DFT results

| Crystal | Theory | Result |
|---|---|---|
| bond scission of adsorbed CH3NHCH2 that gives CH3NHCH* and H* on iridium (111) | rev-vdW-DF2 | C-H bond length in the transition state (breaking bond) 1.44 Å; TS imaginary mode frequency with a frozen slab (absolute value) 709 cm-1; net adsorbate charge at the transition state from Bader analysis 0.00 e; ZPE difference between transition state and initial state -0.15 eV |
| the reaction cyclo[CH2CH2CH2CH2CH2CH2]* → cyclo[CH2CH2CH2CH2CH2CH]* + H* on Ru(10-11) | rev-vdW-DF2 | C-H bond length in the transition state (breaking bond) 1.61 Å; TS imaginary mode frequency with a frozen slab (absolute value) 804 cm-1; net adsorbate charge at the transition state from Bader analysis -0.13 e; ZPE difference between transition state and initial state -0.14 eV |
| surface reaction CH2CHCH2* + O* ⟶ CH2CCH2* + OH* on the Mo(321) slab | rev-vdW-DF2 | C-H bond length in the transition state (breaking bond) 1.55 Å; r(H···O) of the newly forming bond in the transition structure 1.24 Å; TS imaginary mode frequency with a frozen slab (absolute value) 1557 cm-1; net adsorbate charge at the transition state from Bader analysis -1.82 e; ZPE difference between transition state and initial state -0.19 eV |
| the reaction CH2CHC(O)CHCHC* → CH2CHC(O)CHCC* + H* on Rh(211) | rev-vdW-DF2 | C-H bond length in the transition state (breaking bond) 1.68 Å; TS imaginary mode frequency with a frozen slab (absolute value) 842 cm-1; net adsorbate charge at the transition state from Bader analysis -0.80 e; ZPE difference between transition state and initial state -0.15 eV |